r2SCAN gives a Ga atom (bonded to 4 O; 3.86 Å from the defect) at interstitial H (charge -1; as H on metal; nearest metals Ga at 1.6 Å, Zn at 2.0 Å, In at 2.7 Å, Zn at 3.0 Å and Zn at 3.3 Å) in amorphous multicomponent oxide with In, Ga and Zn cations in a mole ratio of 4:2:3 (remark: such values missed their lab check; a learned potential made the glass; usually not the lowest form at this charge) a quadrupole coupling C_Q of ⁷¹Ga of 9.9 MHz and a field-gradient asymmetry η of 0.41.